Simulation summary

vdW-DF2 predicts that InGa6As7 (space group R3m) (remark: doubtful: it includes the strain energy of another functional's geometry) has an E_f of -0.22 eV/atom.

As measured, Cu2GeTe3 (phase not stated) has a formation enthalpy of -92 kJ/mol (298 K, EMF). DFT-PBEsol predicts that Cu2GeTe3 (space group #9) has an E_f of -0.06 eV/atom.

DFT-r2SCAN gives CoNi5Ti (space group #107) an E_f of -0.05 eV/atom.

DFT-HSE06 predicts that Sc2PdGa2 (space group #127) has an E_f of -0.86 eV/atom.

LAK predicts that Hf4TiSe8Te2 (space group #156) (remark: doubtful: it includes the strain energy of another functional's geometry) has an E_f of -1.27 eV/atom.

DFT (LDA) gives Ca4SnGeTe6 (space group #12) (remark: doubtful: it includes the strain energy of another functional's geometry) an E_f of -1.13 eV/atom.

SevenNet-0 (machine-learned potential) predicts that Ga3Al2N4P (space group #8) has an E_f of -0.65 eV/atom.

PET-OMat-S (machine-learned potential) gives Ni4AgCu (space group #38) an E_f of 0.17 eV/atom.

DFT-PBEsol predicts that Fe2TlSe2 (space group #139) has an E_f of -0.21 eV/atom.

As measured, CdS (P63mc) has a formation enthalpy of -161.9 kJ/mol (hexagonal). DFT-PBEsol predicts that hexagonal CdS has an E_f of -0.64 eV/atom.

PET-OMat-S (machine-learned potential) gives AgSmSe2 (space group R-3m) an E_f of -1.16 eV/atom.

DFT-PBEsol predicts that Tl2ZnSnSe4 (space group #121) has an E_f of -0.43 eV/atom.